Calculated properties

According to GGA-PBEsol, TaZn3 [Pm-3m] has a bulk modulus of 148 GPa.